DFT results

LiYCu2O4 (I4/mmm) by r2SCAN+U => magnetic moment 0.00 Bohr magnetons per atom
ZnTe (zinc telluride) (Pnnm) by r2SCAN+rVV10 => magnetic moment 0.00 Bohr magnetons per atom
Mg5Se3 (Cmcm) by r2SCAN+rVV10 => magnetic moment 0.00 Bohr magnetons per atom
double perovskite Sr2AlTaO6 (Fm-3m) by r2SCAN => magnetic moment 0.00 Bohr magnetons per atom
Y8Si (P21/c) by r2SCAN (remark: the magnetic order is undecided) => magnetic moment 0.51 Bohr magnetons per atom
Rb2YSbS4 (R-3m) by vdW-DF3-opt2 => magnetic moment 0.00 Bohr magnetons per atom
Hg2ICl (P-421m) by r2SCAN+rVV10 => magnetic moment 0.00 Bohr magnetons per atom
MoSe3 (molybdenum triselenide) (Immm) by r2SCAN+rVV10 => magnetic moment 0.00 Bohr magnetons per atom
SrNiC (P42/mmc) by r2SCAN (remark: the magnetic order is undecided) => magnetic moment 0.00 Bohr magnetons per atom
Si(CN2)2 (silicon dicarbodiimide) (Pn-3m) by r2SCAN+rVV10 => magnetic moment 0.00 Bohr magnetons per atom
Y3NiHfN5 (P-1) by r2SCAN (remark: the magnetic order is undecided) => magnetic moment 0.01 Bohr magnetons per atom
TiFeBe4 (F-43m) by r2SCAN => magnetic moment 0.00 Bohr magnetons per atom
Rb4Fe3GaO8 (Cc) by r2SCAN+U => magnetic moment 0.00 Bohr magnetons per atom
BaMgSn2Se6 (C2/c) by r2SCAN+rVV10 => magnetic moment 0.00 Bohr magnetons per atom
Co2RhBi3 (P63/mcm) by r2SCAN+rVV10 => magnetic moment 0.45 Bohr magnetons per atom
BaV3NS4 (Cm) by r2SCAN => magnetic moment 0.11 Bohr magnetons per atom